First-principles data

## bare Mo(110), reaction SiMe3* → SiMe2* + Me* (further dissociation; following SiMe3(NMe2) → SiMe3* + NMe2*; the grafted Si is bonded to three Mo of the surface), 1.12 nm² cell
r²SCAN+rVV10 results
R(Si-C) in the transition-state geometry, bond broken: 2.30 angstrom
lower bound on the TS imaginary frequency: 239 cm^-1

## otherwise hydrogen-covered 4H-SiC(112̄0), reaction SiH4(g) → SiH3* + H* (dissociative adsorption; SiH3 goes to the C atom and H to the Si atom) at two bonded surface atoms (bare Si and bare C), 1.07 nm² surface cell
r²SCAN+rVV10 results
TS distance between the Si and C atoms that become bonded: 2.69 angstrom
TS distance between the H and Si atoms that become bonded: 1.70 angstrom
R(Si-H) in the transition-state geometry, bond broken: 1.62 angstrom
lower bound on the TS imaginary frequency: 174 cm^-1

## bare Ru(0001) surface, reaction SiMe3(NHSiMe3) → Si2C5H16N* + CH3* (SiMe3(NHSiMe3) = hexamethyldisilazane), 1.01 nm² supercell
r²SCAN+rVV10 results
Si–C separation at the saddle point for the bond that breaks: 1.98 angstrom
lower limit of the transition-state imaginary frequency: 174 cm^-1

## a-SiO₂ surface at a coverage of 4.1 F nm⁻², etch step (*O)SiF3 + CF2(g) → SiF3-CF2-*O (CF2 inserting into the Si-O back bond; once the site has reacted with 1 HF), at a site with one Si that starts bonded to F at 1.56, F at 1.57, F at 1.57 and O at 1.61 Å, whose 1.61 Å bond breaks, 1.45 nm² cell
r²SCAN+rVV10 results
remark: one patch of a glass that a learned potential made; one site of one small amorphous model; the surface is metastable, as it has a lower form
Si-C distance at the transition state (a bond that the reaction forms): 1.99 Å
O-C distance at the transition state (a bond that the reaction forms): 1.98 Å
silicon–oxygen separation in the transition state for the bond that breaks: 1.74 angstrom